With DFT-r2SCAN, we obtain for V3Sb2 in C2/m a spin-wave exchange stiffness D of 730 meV Å² and an exchange stiffness constant of 6.0 pJ/m.
Calculations on MnSrSbO6 in P312 with DFT-r2SCAN yield a spin-wave exchange stiffness D of 355 meV Å² and an exchange stiffness constant of 2.3 pJ/m.
With DFT-r2SCAN, we obtain for Ag2LaF6 in C2/m a spin-wave exchange stiffness D of 104 meV Å² and an exchange stiffness constant of 0.27 pJ/m.
Calculations on ZnNa2Rb3F9 in P-3m1 with DFT-r2SCAN yield a spin-wave exchange stiffness D of 286 meV Å² and an exchange stiffness constant of 0.99 pJ/m.